Calculated properties

Task: estimate the r²SCAN result for Co substituting for Mo at the tetragonal MoSi₂(110)/Ti-terminated TiN(111) coincidence interface (substitution at the most open Mo site, coverage one solute per 0.71 nm², 4 and 9 surface cells matched, relative rotation 0.1°, TiN strained 0.9% and 0.6%) (remark: not checked against measurements; an idealized interface, with no sites tried inside the TiN).
Answer: segregation energy from substitutional solution in the MoSi₂ bulk (negative when the solute is bound) -1.82 eV

Q: What does r²SCAN give for S substituting for Si at the (114)[1-10] symmetric tilt grain boundary in C11b MoSi2 (substituting on the most compressed Si site, one solute atom per 0.81 nm²) (remark: not checked against measurements)?
A: The segregation energy from substitutional solution in the MoSi₂ bulk (negative when the solute is bound) is -0.14 eV.